Computed values

SrAlH4Cl (P-1) was studied in r2SCAN meta-GGA, where its magnetic moment per atom equals 0.0 μB/atom.
KPbF3 (R3c) (element: F, temperature: 800, vacancies: 0) was studied in PET-MAD corrected by r2SCAN, by classical dynamics, where its base-10 logarithm of the fluorine tracer diffusion coefficient (or its upper limit) in the pristine crystal at 800 K from molecular dynamics using a DFT-corrected interatomic potential equals -4.89 cm²/s, its logarithm of the fluorine ion conductivity (or its upper limit) in the pristine crystal at 800 K equals 0.02 log₁₀ of S/cm and its Arrhenius barrier E_act for F diffusion in the ideal crystal, by MD with a DFT-corrected force field equals 0.26 eV.
diamond (C) doped with boron to 10^19.3 cm⁻³ at a growth temperature of 1700 °C was studied in HSE (25% exact exchange, 33% in cubic BN) defect energies in mass action, where its log₁₀(p/cm⁻³) equals 17.57, its log₁₀ of the solute saturation concentration in cm⁻³ equals 19.82 and its supersaturation in energy terms equals -0.371 eV.
Within r2SCAN meta-GGA, BaTa2O6 (Fm-3m) is found to have an atomic volume of 14 Å³ per atom.
Within HSE06+D3, TaOF2 (C2/m, #12) is found to have a calculated bandgap energy of 1.4 eV.
Within r2SCAN+rVV10, CaHfS3 (Pnma) is found to have a formation energy from the elements of -2.1 eV/atom.
GaP:Be ([Be] = 10^17.25 cm⁻³, growth temperature 750 °C, anion share 0.2) was studied in VASP (PBEsol), where its log₁₀(p/cm⁻³) equals 17.22, its acceptor level measured from the valence-band edge equals 0.0392 eV and its supersaturation in energy terms equals -1.05 eV.
DyRe2SiC (Cmcm, #63) was studied in r2SCAN meta-GGA, where its electronic density of states at the Fermi level N(E_F) equals 0.431 per eV per atom.